4H-SiC, P63mc symmetry prior to optimization; DFT-r2SCAN; energy per atom referenced to the R3m structure 0.12 meV/atom